r2SCAN meta-GGA gives the (120) facet of Pd5Al2Si (Pbam, #55) a specific surface energy of 1.57 J/m^2.

r2SCAN meta-GGA gives the (210) surface of inverse perovskite Ba3PbO (Pm-3m) a vacuum work function of 2.33 eV.

r2SCAN meta-GGA gives SrPtSb (P-6m2, #187) a ΔHf of -1.08 eV atom⁻¹.

B3LYP gives Ga32O47S (C2, #5) a theoretical band-gap energy of 3.81 eV.

r2SCAN meta-GGA predicts that CuHg2GaS4 (Pmn21, #31) has a V/N of 22.0 Å³ per atom.

r2SCAN meta-GGA gives luzonite-type InGa3P4 (P-43m) a hydrogenic donor ionization energy ED of 15.6 meV, an effective donor Bohr radius aD of 38.9 Å and an effective static dielectric constant seen by a point charge of 11.9.

r2SCAN meta-GGA predicts that the (110) facet of TbPd2Sn (Fm-3m, #225) has a vacuum work function of 3.41 eV.

r²SCAN+rVV10 predicts that the (21-30) facet of CaAl5 (P6/mmm, #191) has a specific surface energy of 1.05 J/m^2.